Calculated properties

| crystal | case | theory | remark | result |
|---|---|---|---|---|
| α-cristobalite SiO$_{2}$(101) with 4.9 NH$_{2}$ per nm² | etch step (*O)2SiF2 + H2O(g) → (*O)SiF2(OH) + *OH (H2O breaking the Si-O back bond; once the site has reacted with 1 HF), simulation cell of 1.63 nm² | RPBE//r²SCAN+rVV10 | not checked against measurements; the surface is metastable, as it has a lower form | adsorption energy before reaction (negative if bound) -0.08 eV; reaction energy (from the separated reactants to the product) 0.61 eV; reaction energy (from the separated reactants to the product, at the best site found) 0.01 eV |
| Si(110), with one H on each top Si atom | etch step (*Si)Si(OH)3 + H2O2(g) → *Si(OH) + Si(OH)4(g) (H2O2 breaking the last Si-Si back bond; once the site has reacted with 2 H2O), 1.25 nm² cell | HSE06-D3(BJ)//r²SCAN+rVV10 with a CCSD(T) cluster correction | not checked against measurements | adsorption energy before reaction (negative if bound) -0.49 eV |
| Ge(100)-p(2×2) with tilted dimers and no adsorbates | reaction NH3 → NH2* + H* (dissociative adsorption), A = 1.28 nm² per surface cell | rev-vdW-DF2//r²SCAN+rVV10 | not checked against measurements | adsorption energy before reaction (negative if bound) -1.00 eV; reaction energy (from the separated reactants to the product) -0.49 eV; reaction energy (from the separated reactants to the product, at the best site found) -0.68 eV |